When a C atom (bonded to H, 2 C and Pt, and to W of the surface) of intact adsorbed Pt(MeCp)Me3 on pristine W(110) (adsorbed at a surface density of 0.88 × 10¹⁴ per cm²) is calculated with PBEsol ΔSCF on r²SCAN+rVV10 geometries (remark: not checked against measurements; partly dissociated, with a bond stretched by over 18%; at best metastable, as a reacted form is lower), the core-level C 1s binding-energy shift (relative to C bonded to H, 2 C and Pt in gaseous Pt(MeCp)Me3, 1.41, 1.43 and 2.33 Å from its heavy neighbours, after adding the adsorbate-free surface's work function) is -1.08 eV.
We ran PBEsol ΔSCF on r²SCAN+rVV10 geometries on a C atom (in C8H13Pt; bonded to H and 2 C, and to Si of the surface) of reacted Pt(MeCp)Me3 (split into C8H13Pt (on Ge and Si) and CH3 (on Si)) on clean Si0.5Ge0.5(100)-p(2×2) with buckled dimers (adsorbed at a surface density of 0.82 × 10¹⁴ per cm²) (remark: not checked against measurements; one random arrangement of the alloy; other products may be lower) and found that its core-level C 1s binding-energy shift (relative to C bonded to H, 2 C and Pt in gaseous Pt(MeCp)Me3, a mean over 2 such atoms) is -0.92 eV.
When a C atom (bonded to 3 H and O; one of 3 alike) of intact adsorbed Si(nPr)(OMe)3 on OH-terminated m-HfO2(-111) (terminal OH: 2.3 nm⁻², bridging OH: 2.3 nm⁻²) (adsorbed at a surface density of 0.76 × 10¹⁴ per cm²) is calculated with HSE06 ΔSCF on r²SCAN+rVV10 geometries (remark: not checked against measurements), the core-level C 1s binding-energy shift (relative to C bonded to 3 H and O in gaseous Si(nPr)(OMe)3, a mean over 3 such atoms) is -0.87 eV.
When a C atom (bonded to 3 H and C; one of 3 alike) of intact adsorbed (3-aminopropyl)triethoxysilane on hydroxylated monoclinic ZrO2(-111), with 4.5 bridging OH per nm² (coverage 0.75 per nm²) is calculated with PBEsol ΔSCF on r²SCAN+rVV10 geometries (remark: not checked against measurements; a bond of the surface opens), the core-level C 1s binding-energy shift (relative to C bonded to 3 H and C in gaseous APTES) is -0.40 eV.